Q: What does CCSD(T)//PBE0-D3(BJ) give for the gas-phase reaction Sn(NMe2)(OH)3 → Sn(NMe2)(OH)2 + OH (remark: not checked against measurements; the program warned about an electronic state)?
A: The ΔH_diss(298 K) of the bond is 365.0 kJ mol⁻¹.